Simulation summary

With r²SCANh, we obtain for Mg18Zn18TeSe17S18 (P3m1, no. 156) a net moment of 0.00 μB/atom.

Calculations on chalcopyrite ZnGeAs2 (I-42d) with HSE06+D3 yield a net moment of 0.00 μB/atom.

Calculations on Ba3Ge2O7 (I4/mmm, no. 139) with r2SCAN yield a net moment of 0.00 μB/atom.

Calculations on the magnesium cadmium beryllium selenide MgCd24Be5Se30 (C2, no. 5) with HSEsol yield a net moment of 0.00 μB/atom.